| crystal | space group | case | functional | remark | result |
|---|---|---|---|---|---|
| 4H-SiC | - | complex of a hydrogen interstitial and a vanadium atom occupying a silicon lattice site, 4H polytype, charge 0, spin 1, on the quasi-cubic site of Si, about Cs symmetry, nucleus: Si with 4 C at 1.85 to 1.93 Å, 2.76 Å from the atom with the most spin | DFT-HSE06 | - | integrated spin magnetization in the atom's Voronoi volume 0.015 electrons; PAW-sphere s spin population of the atom 0.004 electrons; atomic p spin population ρ<sub>p</sub> (PAW sphere) 0.001 electrons; d-projected spin magnetization within the atom's PAW sphere 0.005 electrons |
| HfO<sub>2</sub> | Pca2<sub>1</sub>, no. 29 | complex of a zirconium atom occupying a hafnium lattice site and a silicon atom occupying a hafnium lattice site, charge -1, spin 1/2, about C1 symmetry, nucleus: Si with 3 O at 1.68 to 1.71 Å, part of the defect and with the most spin | PBEsol on HSE06 geometries | the electron may be partly the host's own | integrated spin magnetization in the atom's Voronoi volume 0.551 electrons |
| hexagonal La<sub>2</sub>O<sub>3</sub> | P-3m1, no. 164 | complex of an oxygen monovacancy and an yttrium atom occupying a lanthanum lattice site, charge +1, spin 1/2, on the O site with 6 La at a mean 2.73 Å, about Cs symmetry, nucleus: La with 6 O at 2.30 to 2.70 Å, 4.11 Å from the atom with the most spin | PBEsol on HSE06 geometries | - | integrated spin magnetization in the atom's Voronoi volume 0.117 electrons |
| Si | - | complex of a chlorine interstitial and substitutional selenium, charge 0, spin 1/2, about Cs symmetry, nucleus: Si with 3 Si at 2.33 to 2.36 Å and 1 Se at 2.46 Å, with the most spin, mean of 2 alike | DFT-HSE06 | probably depends on the cell's size; sensitive to the k-mesh | integrated spin magnetization in the atom's Voronoi volume 0.063 electrons; PAW-sphere s spin population of the atom 0.001 electrons; atomic p spin population ρ<sub>p</sub> (PAW sphere) 0.019 electrons; d-projected spin magnetization within the atom's PAW sphere 0.001 electrons |
| hafnon (HfSiO<sub>4</sub>) | - | complex of a titanium atom occupying a hafnium lattice site and an aluminum atom occupying a silicon lattice site, charge +1, spin 1, about C1 symmetry, nucleus: Si with 4 O at 1.60 to 1.65 Å, 3.47 Å from the atom with the most spin | PBEsol on HSE06 geometries | - | integrated spin magnetization in the atom's Voronoi volume -0.002 electrons |
| cubic Y2O3 | Ia-3 | F on O's site next to interstitial H, charge -1, spin 1/2, about C1 symmetry, nucleus: Y with 6 O at 2.25 to 2.37 Å, 3.74 Å from the atom with the most spin | PBEsol on HSE06 geometries | - | integrated spin magnetization in the atom's Voronoi volume 0.121 electrons |
| HfZrO<sub>4</sub> | Pc, no. 7 | complex of a lanthanum atom occupying a hafnium lattice site and a carbon atom occupying an oxygen lattice site, polar orthorhombic phase, Hf and Zr in alternate (001) planes, charge 0, spin 1/2, on the O site with 2 Hf and 2 Zr at a mean 2.19 Å, about C1 symmetry, nucleus: Hf with 6 O at 2.00 to 2.30 Å and 1 C at 2.17 Å, 2.17 Å from the atom with the most spin | DFT-HSE06 | this charge is never the stable one | integrated spin magnetization in the atom's Voronoi volume 0.020 electrons; atomic p spin population ρ<sub>p</sub> (PAW sphere) 0.001 electrons; d-projected spin magnetization within the atom's PAW sphere 0.018 electrons |
| monoclinic ZrO2 | P21/c | Sc on Zr's site next to a vacancy of O, charge 0, spin 1/2, on the O site with 3 Zr at a mean 2.09 Å, about C1 symmetry, nucleus: Zr with 6 O at 2.04 to 2.26 Å, 3.45 Å from the atom with the most spin | r2SCAN on HSE06 geometries | - | integrated spin magnetization in the atom's Voronoi volume 0.229 electrons |